DFT results

gas-phase formation of MoO(HCOO)F₃ and HF from MoOF₄ and HCOOH by protonolysis by ωB97X-D3(BJ) => Mo–F interatomic distance for the bond that reacts in the first reactant 1.84 Å, Mayer's bond order for the reacting molybdenum-fluorine bond in the first-listed reactant 0.90, Hirshfeld charge of Mo in the first reactant 1.13 e, second reactant's reacting H–O bond length 0.97 Å, MBO of the reacting H–O bond in reactant 2 0.95
MoF₅ + H → MoF₄ + HF abstraction transition state in the gas phase, on the triplet potential energy surface by ωB97X-D3(BJ) => Mo···F separation in the bond undergoing cleavage 1.94 Å, Mayer bond order of the breaking Mo–F bond 0.72, length of the developing hydrogen–fluorine bond 1.81 Å, forming-bond H-F Mayer BO 0.10
the gas-phase ligand exchange MoF5 + AlH3 → MoHF4 + AlH2F by ωB97X-D3(BJ) => Mo–F interatomic distance for the bond that reacts in the first reactant 1.81 Å, Mayer's bond order for the reacting molybdenum-fluorine bond in the first-listed reactant 0.96, Hirshfeld charge of Mo in the first reactant 1.08 e, second reactant's reacting Al–H bond length 1.59 Å, MBO of the reacting Al–H bond in reactant 2 0.95, Al Hirshfeld charge (reactant 2) 0.49 e
gas-phase reaction MoOF4 + Si(OH)(OSiH3)3 → MoO(OH)F3 + SiF(OSiH3)3, second reactant: a molecular model of a lone silanol; surface modeled: silica by ωB97X-D3(BJ) => Mo–F interatomic distance for the bond that reacts in the first reactant 1.84 Å, Mayer's bond order for the reacting molybdenum-fluorine bond in the first-listed reactant 0.90, Hirshfeld charge of Mo in the first reactant 1.13 e, second reactant's reacting Si–O bond length 1.63 Å, MBO of the reacting Si–O bond in reactant 2 1.34, partial atomic charge (Hirshfeld) on the reacting silicon of the second reactant 0.61 e
the transition state of the gas-phase ligand exchange MoOF4 + SiH3N(CH3)2 → MoO(N(CH3)2)F3 + SiH3F, singlet path by ωB97X-V => Mo···F separation in the bond undergoing cleavage 2.21 Å, Mayer bond order of the breaking Mo–F bond 0.31, Si···N separation in the bond undergoing cleavage 2.05 Å, Mayer bond order of the breaking Si–N bond 0.55, length of the developing molybdenum–nitrogen bond 2.12 Å, forming-bond Mo-N Mayer BO 0.67
gaseous MoOF3 by PBE0-D3(BJ) => Mo–F(ligand) bond length at the Mo centre 1.852 Å, Mo–O(ligand) bond length at the Mo centre 1.646 Å, intrinsic atomic orbital (IAO) charge on the central Mo 1.93 e, net Bader charge on the Mo center 2.64 e
post-reaction complex of the ligand exchange MoO₂F₂ + Al(CH₃)₃ → MoO₂(CH₃)F + Al(CH₃)₂F in the gas phase, spin singlet by ωB97X-D3(BJ) => r(Mo–F) of the scissile bond 2.27 Å, Mayer bond order of the reaction's scissile Mo–F bond 0.28, r(Al–C) of the scissile bond 3.79 Å, Mayer bond order of the reaction's scissile Al–C bond 0.00, r_Mo–C (bond formed during the reaction) 2.08 Å, MBO of the Mo–C bond that forms in the reaction 1.16
entrance-channel complex of the gas-phase MoF₅ + SiH₂Cl₂ → MoClF₄ + SiH₂ClF exchange reaction, in the doublet electronic state by ωB97X-D3(BJ) => r(Mo–F) of the scissile bond 1.90 Å, Mayer bond order of the reaction's scissile Mo–F bond 0.78, r(Si–Cl) of the scissile bond 2.11 Å, Mayer bond order of the reaction's scissile Si–Cl bond 0.91, r_Mo–Cl (bond formed during the reaction) 2.65 Å, MBO of the Mo–Cl bond that forms in the reaction 0.43
transition state of the gas-phase ligand metathesis of MoF₆ with TiCl₄ yielding MoClF₅ and TiCl₃F, step 2 of 2 along the singlet reaction coordinate by ωB97X-D3(BJ) => r(Mo–F) of the scissile bond 2.09 Å, Mayer bond order of the reaction's scissile Mo–F bond 0.41, r(Ti–Cl) of the scissile bond 2.45 Å, Mayer bond order of the reaction's scissile Ti–Cl bond 0.56, r_Mo–Cl (bond formed during the reaction) 2.51 Å, MBO of the Mo–Cl bond that forms in the reaction 0.75
the transition state of the gas-phase reaction MoF6 + Si(NH2)4 → Mo(NHSi(NH2)3)F5 + HF, singlet path; second reactant: a molecular model of an amino group; surface modeled: silicon nitride by ωB97X-D3(BJ) => Mo···F separation in the bond undergoing cleavage 2.37 Å, Mayer bond order of the breaking Mo–F bond 0.43, H···N separation in the bond undergoing cleavage 1.40 Å, Mayer bond order of the breaking H–N bond 0.26, length of the developing molybdenum–nitrogen bond 2.03 Å, forming-bond Mo-N Mayer BO 0.93
the transition state of the gas-phase reaction MoOF4 + SiH(NH2)3 → MoH(O)F3 + SiF(NH2)3, singlet path; second reactant: a molecular model of a hydride on nitride; surface modeled: silicon nitride by ωB97X-D3(BJ) (remark: another of the model's groups binds in the highest saddle, which may lie too low) => Mo···F separation in the bond undergoing cleavage 2.09 Å, Mayer bond order of the breaking Mo–F bond 0.41, Si···H separation in the bond undergoing cleavage 1.56 Å, Mayer bond order of the breaking Si–H bond 0.60, length of the developing molybdenum–hydrogen bond 1.94 Å, forming-bond Mo-H Mayer BO 0.39
gas-phase formation of Mo(CH₃)F₄ and Al(CH₃)₂F from MoF₅ and Al(CH₃)₃ via ligand exchange by ωB97X-D3(BJ) => Mo–F interatomic distance for the bond that reacts in the first reactant 1.81 Å, Mayer's bond order for the reacting molybdenum-fluorine bond in the first-listed reactant 0.96, Hirshfeld charge of Mo in the first reactant 1.08 e, second reactant's reacting Al–C bond length 1.96 Å, MBO of the reacting Al–C bond in reactant 2 1.05, Al Hirshfeld charge (reactant 2) 0.59 e
the gas-phase reaction MoOF4 + Si(NH2)3 → MoOF3 + SiF(NH2)3, second reactant: a molecular model of a K centre, which is a threefold Si with an unpaired electron; surface modeled: silicon nitride by ωB97X-D3(BJ) => Mo–F interatomic distance for the bond that reacts in the first reactant 1.84 Å, Mayer's bond order for the reacting molybdenum-fluorine bond in the first-listed reactant 0.90, Hirshfeld charge of Mo in the first reactant 1.13 e
the product complex of the gas-phase ligand exchange MoO2F2 + AlH3 → MoH(O)2F + AlH2F, singlet by ωB97X-D3(BJ) => r(Mo–F) of the scissile bond 3.68 Å, Mayer bond order of the reaction's scissile Mo–F bond 0.00, r(Al–H) of the scissile bond 3.44 Å, Mayer bond order of the reaction's scissile Al–H bond 0.00, r_Mo–H (bond formed during the reaction) 1.68 Å, MBO of the Mo–H bond that forms in the reaction 0.94